GFN1-xTB (tight binding) run on ZrS3 (P21/m), -1% biaxial strain in the (001) plane (remark: doubtful: it relaxed to a cell whose proportions differ from the given one's by over 8%) finished: strain energy = 1.400 meV atom⁻¹, average in-plane normal stress (+ tensile, − compressive) = -1.209 GPa
PBEsol run on tetragonal AgTe2Se (I4/mmm), -3% uniaxial deformation along [001] (remark: doubtful) finished: strain energy = 6.031 meV atom⁻¹
PBE+D3 run on orthorhombic ordered Sn0.5Si0.5O2 (Cmmm), +0.5% uniaxial deformation along [100] finished: strain energy = 0.311 meV atom⁻¹, uniaxial stress (+ tensile, − compressive) = 1.927 GPa
MACE-MPA-0 (machine-learned potential) run on In6PAs4Sb (R3), +1% uniaxial strain along [1-100] finished: strain energy = 0.503 meV atom⁻¹, uniaxial stress (+ tensile, − compressive) = 0.535 GPa
Stillinger-Weber (force field) run on ordered MoS1.5Se0.5, two-dimensional (2D) nanosheet, ε_biax = +0.5% in plane finished: strain energy = 0.590 meV atom⁻¹, average in-plane stress (tensile positive) = 0.638 N/m
Tersoff (force field) run on 8H-SiC, +0.75% uniaxial deformation along [11-20] finished: strain energy = 0.813 meV atom⁻¹, uniaxial stress (+ tensile, − compressive) = 3.352 GPa
PET-MAD-S 1.6 (machine-learned potential) run on SnPbSe2 (R-3m), -3.6% biaxial strain in the (10-10) plane finished: strain energy = 16.13 meV atom⁻¹, average in-plane normal stress (+ tensile, − compressive) = -2.561 GPa
PBEsol run on cubic NdRh3C (Pm-3m), -0.75% isotropic strain within the (001) plane finished: strain energy = 1.688 meV atom⁻¹, average in-plane normal stress (+ tensile, − compressive) = -2.420 GPa
PET-OMAD-S (machine-learned potential) run on orthorhombic FeCoAs2 (Pmn21), +1.2% isotropic strain within the (001) plane finished: strain energy = 3.551 meV atom⁻¹, average in-plane normal stress (+ tensile, − compressive) = 3.606 GPa
PET-OMat-S (machine-learned potential) run on rhombohedral VTiCN (R3m), uniaxial [1-100] strain of +2%, laterally clamped finished: strain energy = 5.136 meV atom⁻¹, uniaxial stress (+ tensile, − compressive) = 8.786 GPa
PBE run on cubic SiC7 (P-43m), (001) plane strained biaxially by +2%, remaining dimensions unchanged finished: strain energy = 13.96 meV atom⁻¹, average in-plane normal stress (+ tensile, − compressive) = 15.76 GPa
r2SCAN run on trigonal ordered In0.5Ga0.5As (P3m1), +0.75% isotropic strain within the (11-20) plane finished: strain energy = 1.040 meV atom⁻¹, average in-plane normal stress (+ tensile, − compressive) = 0.893 GPa
PBE+D3(BJ) run on trigonal TaSnS2Se2 (P3m1), -0.8% isotropic strain within the (0001) plane (remark: doubtful) finished: strain energy = 1.430 meV atom⁻¹
PBEsol run on rhombohedral ordered InGa0.5Al0.5O3 (R3), +2% isotropic strain within the (0001) plane finished: strain energy = 9.774 meV atom⁻¹, average in-plane normal stress (+ tensile, − compressive) = 7.538 GPa
PET-OMAD-S (machine-learned potential) run on orthorhombic ZrSi2O6 (C222), +1% uniaxial deformation along [100] finished: strain energy = 0.503 meV atom⁻¹, uniaxial stress (+ tensile, − compressive) = 0.768 GPa
MACE-MPA-0 (machine-learned potential) run on Zr3Ti3In2C2 (P-4m2), +2.25% biaxial strain in the (001) plane, other dimensions held finished: strain energy = 16.42 meV atom⁻¹, average in-plane normal stress (+ tensile, − compressive) = 6.375 GPa
PBEsol run on wurtzite CdS (P63mc), +1% isotropic strain within the (0001) plane finished: strain energy = 1.209 meV atom⁻¹, average in-plane normal stress (+ tensile, − compressive) = 0.943 GPa
non-SCC DFTB (tight binding) run on cubic SiO2 (Fd-3m), +1.2% uniaxial deformation along [001] finished: strain energy = 0.634 meV atom⁻¹, uniaxial stress (+ tensile, − compressive) = 1.060 GPa
MACE-MPA-0 (machine-learned potential) run on orthorhombic ordered BaZr0.5Ti0.5O3 (Pmm2), -0.75% isotropic strain within the (001) plane finished: strain energy = 1.523 meV atom⁻¹, average in-plane normal stress (+ tensile, − compressive) = -2.265 GPa
PET-OMAD-S (machine-learned potential) run on rhombohedral ordered Ta1.5Nb1.5Ge (R32), -1.5% uniaxial deformation along [0001] finished: strain energy = 1.826 meV atom⁻¹, uniaxial stress (+ tensile, − compressive) = -2.356 GPa
SevenNet-0 (machine-learned potential) run on monoclinic ordered ZnIn0.5Al1.5O4 (Cm), -1.5% isotropic strain within the (010) plane finished: strain energy = 4.056 meV atom⁻¹, average in-plane normal stress (+ tensile, − compressive) = -3.983 GPa
PBE run on GeSi2N4 (R3m), +3% uniaxial strain along [0001] finished: strain energy = 15.06 meV atom⁻¹, uniaxial stress (+ tensile, − compressive) = 17.48 GPa
PET-OMat-S (machine-learned potential) run on tetragonal CaMnFeP2 (I-4m2), -2% isotropic strain within the (001) plane finished: strain energy = 10.24 meV atom⁻¹, average in-plane normal stress (+ tensile, − compressive) = -5.355 GPa
PET-OMAD-S (machine-learned potential) run on orthorhombic ordered Sn0.5Si0.25Ge0.25O2 (Pmmm), (001) plane strained biaxially by +2%, remaining dimensions unchanged finished: strain energy = 15.20 meV atom⁻¹, average in-plane normal stress (+ tensile, − compressive) = 11.04 GPa